Simulation summary

1. GeSSe (P3m1): RPBE+D3 lowest optical phonon at the zone centre (negative if imaginary) 142.3 cm⁻¹